First-principles data

With r2SCAN+rVV10 with HSE06 band edges, we obtain for a NbBO4 (110) [I41/amd]/indium vanadate (001) [Cmcm] junction a valence offset (film less substrate) of 0.48 eV and a conduction offset (film less substrate) of 0.13 eV.

With r2SCAN meta-GGA, we obtain for the Ti3Au/c-BN (001) contact an interface energy of 2.71 J/m².

With r2SCAN+rVV10, we obtain for Fm-3m Ag(100) on Fddd RuGa2(111) a shortest distance across of 2.49 Å and an interface dipole of -0.41 eV.

With r2SCAN meta-GGA, we obtain for crystalline MoNbN2 on amorphous Al2O3 (remark: a learned potential made the glass) a work function of the parted electrode of 3.226 eV and a unrelaxed work of separation of 1.737 J/m².

Calculations on the hafnium ditelluride/single-layer bismuth oxyiodide junction with r2SCAN+rVV10 yield a unrelaxed work of separation of 0.215 J/m², a spacing of 3.697 Å, a work function of the contact of 4.870 eV and a change of vacuum level on adding the sheet of -0.064 eV.

Calculations on a crystalline CrTi electrode on hafnium oxide, interfacial oxygen 4.5 nm⁻² with r2SCAN meta-GGA (remark: a learned potential made the glass) yield a work function of the parted electrode of 4.097 eV and a unrelaxed work of separation of 3.379 J/m².

With r2SCAN+rVV10 with HSE06 band edges, we obtain for a WSi2N4/MoTeS heterobilayer (remark: this method failed a lab check: barrier for holes) a hole barrier from the lower sheet into the upper of -0.579 eV.

With r2SCAN+rVV10, we obtain for the PrMg2 (110) [Fd-3m]/potassium triselenide (100) [Cmc21] interface a shortest distance across of 2.43 Å and an interface dipole of -1.59 eV.

With r2SCAN+rVV10, we obtain for Cmc21 Rb2S3(100) on F-43m SiC(110) a work of separation of 0.91 J/m², a shortest distance across of 2.21 Å and an interface dipole of -1.21 eV.

Calculations on Pnnm NiSb2(010) on P-3m1 Ba5Ta4O15(0001) with r2SCAN+rVV10 (remark: this method failed a lab check: work of separation) yield a work of separation of 0.42 J/m².

Calculations on the tantalum diboride/cadmium sulfide (10-10) contact with r2SCAN meta-GGA yield an interface energy of 0.30 J/m².

Calculations on Cmcm SrSn(001) on C2/m As2Te3(100) with r2SCAN+rVV10 (remark: this method failed a lab check: work of separation) yield a work of separation of 0.91 J/m².